Calculated properties

Calculations on a (110) film of Mn2PdNi (about 8 Å thick (on the ordered crystal's own axes), with V for the outermost Mn) with DFT (PBEsol) yield an average nearest-neighbor distance ⟨d<sub>NN</sub>⟩ of 2.469 Å, a thickness t measured between outermost atomic centres of 6.104 Å and a separation between a replacement atom and the closest atom in the rest of the thin film of 2.445 Å. Calculations on the (11-20) InGaNSb surface (P3m1, No. 156) (7.7 Å film) with DFT (PBEsol) yield an average nearest-neighbor distance ⟨d<sub>NN</sub>⟩ of 2.132 Å, a slab thickness between the outermost nuclei of 7.337 Å and a shortest interatomic distance of 1.848 Å. With DFT (PBEsol), we obtain for the (001) scheelite-type RbTcO<sub>4</sub> surface (I4<sub>1</sub>/a, No. 88) (13.1 Å film) an average nearest-neighbor distance ⟨d<sub>NN</sub>⟩ of 1.911 Å, a slab thickness between the outermost nuclei of 11.68 Å and a shortest interatomic distance of 1.706 Å. With r2SCAN+D3(BJ), we obtain for a sheet of GaTe (R3m) (1 layer) an average nearest-neighbor distance ⟨d<sub>NN</sub>⟩ of 2.546 Å, a thickness t measured between outermost atomic centres of 4.949 Å and a length of lattice vector a of 4.067 Å. Calculations on the (11-20) surface of millerite (NiS) (R3m) (4.7 Å film) with DFT (PBEsol) yield an average nearest-neighbor distance ⟨d<sub>NN</sub>⟩ of 2.185 Å, a slab thickness between the outermost nuclei of 3.312 Å and a shortest interatomic distance of 2.183 Å. With DFT (PBEsol), we obtain for the (100) TiIrO<sub>4</sub> surface (Cmmm, No. 65) (12.8 Å film) an average nearest-neighbor distance ⟨d<sub>NN</sub>⟩ of 1.921 Å, a slab thickness between the outermost nuclei of 12.08 Å and a shortest interatomic distance of 1.847 Å. Calculations on the (100) rutile HfO<sub>2</sub> surface (P4<sub>2</sub>/mnm, No. 136) (4.9 Å film) with DFT (PBE) yield an average nearest-neighbor distance ⟨d<sub>NN</sub>⟩ of 1.964 Å, a slab thickness between the outermost nuclei of 4.316 Å and a shortest interatomic distance of 1.957 Å. Calculations on the (10-10) surface of wurtzite BP (P63mc) (5.5 Å film) with DFT (PBEsol) yield an average nearest-neighbor distance ⟨d<sub>NN</sub>⟩ of 1.876 Å, a slab thickness between the outermost nuclei of 3.739 Å and a shortest interatomic distance of 1.837 Å. Calculations on a sheet of NbWS4 (Cm) (1 layer) with PBE+D3(BJ) yield an average nearest-neighbor distance ⟨d<sub>NN</sub>⟩ of 2.423 Å, a thickness t measured between outermost atomic centres of 3.149 Å, a length of lattice vector a of 3.246 Å and a unit cell dimension b of 5.636 Å. With PBE+D3(BJ), we obtain for a two-dimensional structure of MnZnPCl (R3m, No. 160) (3 layers) (remark: not the ground state) an average nearest-neighbor distance ⟨d<sub>NN</sub>⟩ of 2.355 Å, a thickness t measured between outermost atomic centres of 16.56 Å and an average interlayer spacing of 6.557 Å. With DFT (PBE), we obtain for a two-dimensional structure of B<sub>4</sub>P<sub>3</sub>N an average nearest-neighbor distance ⟨d<sub>NN</sub>⟩ of 1.650 Å, a thickness t measured between outermost atomic centres of 0.000 Å, a length of lattice vector a of 6.098 Å, an average bond length from N to its 3 closest atoms of 1.525 Å and an average bond length from P to its 3 closest atoms of 1.847 Å. With DFT (PBEsol), we obtain for the (11-20) LiAgCl<sub>2</sub> surface (R3m, No. 160) (4.0 Å film) an average nearest-neighbor distance ⟨d<sub>NN</sub>⟩ of 2.369 Å, a slab thickness between the outermost nuclei of 1.937 Å and a shortest interatomic distance of 2.363 Å.